DFT results

Task: estimate the r²SCAN result for Ba2SrCaAg (P4/mmm).
Answer: reflectance (450 nm) 44 %, reflectance (550 nm) 57 %, reflectance (633 nm) 68 % and reflectance (650 nm) 69 %

Task: estimate the r²SCAN result for Mg14HfZn (P-6m2, no. 187).
Answer: reflectance (450 nm) 79 %, reflectance (550 nm) 79 %, reflectance (633 nm) 80 % and reflectance (650 nm) 80 %

Q: What does r²SCAN give for La2ScRh4Ga3 (P-4m2, no. 115)?
A: The reflectance (450 nm) is 50 %, the reflectance (550 nm) is 52 %, the reflectance (633 nm) is 50 % and the reflectance (650 nm) is 51 %.

Task: estimate the r2SCAN+rVV10 result for Y4PTe2Se (P2/m).
Answer: reflectance (450 nm) 22 %, reflectance (550 nm) 26 %, reflectance (633 nm) 30 % and reflectance (650 nm) 34 %

Task: estimate the r²SCAN result for La2Ag12Al5 (R-3m, no. 166).
Answer: reflectance (450 nm) 54 %, reflectance (550 nm) 61 %, reflectance (633 nm) 64 % and reflectance (650 nm) 65 %

Q: What does r²SCAN give for Ti6O (P-31c, no. 163)?
A: The reflectance (450 nm) is 56 %, the reflectance (550 nm) is 57 %, the reflectance (633 nm) is 56 % and the reflectance (650 nm) is 56 %.

Q: What does r²SCAN give for NbMo2Ge6 (C222, no. 21)?
A: The reflectance (450 nm) is 52 %, the reflectance (550 nm) is 57 %, the reflectance (633 nm) is 56 % and the reflectance (650 nm) is 56 %.

Q: What does r²SCAN give for YPt6Al (P4/mmm, no. 123)?
A: The reflectance (450 nm) is 62 %, the reflectance (550 nm) is 56 %, the reflectance (633 nm) is 54 % and the reflectance (650 nm) is 54 %.